DFT results

| formula | space group | functional | formation energy [eV per atom] |
|---|---|---|---|
| Mn₃Ge₂As | No. 63 | r2SCAN meta-GGA | -0.24 |